Compound, Symmetry, System, Functional, CBM effective mass [mₑ]
InGa7Se7S, P3m1, at 1.5 GPa, rev-vdW-DF2, 0.10